Simulation summary

Crystal; Case; Functional; Remark; Bader charge of the reacting Sb atom at the transition state [e]; Bader charge of the reacting Cl atom at the transition state [e]; Bader charge of the reacting H atom at the transition state [e]
uncovered GaSb (110) crystal face; "etch step *Ga + *SbH2 + HCl(g) → *Ga-Cl + SbH3(g) (HCl turning SbH2 into SbH3; once the site has reacted with 2 HCl), 1.58 nm² surface cell"; r2SCAN+rVV10; "the saddle covers only a later part of the step; charges from the smooth valence density"; 0.50; -0.44; 0.19